| crystal | space group | system | method | remark | minimum stable charge state [e] |
|---|---|---|---|---|---|
| α-germanium monoselenide | Pnma | interstitial Pd atom (Pdᵢ) | r2SCAN+rVV10 with HSE06 band edges | a lower state may be missing; a further charge may be stable | 0.00 |
| stibnite antimony sulfide | Pnma | Ga-for-Sb substitution (Ga_Sb), at the 4c position, 5 × S at ⟨d⟩ = 2.70 Å | DD-RSH-CAM | a further charge may be stable; a charge may not be stable; a lower state may be missing | -2 |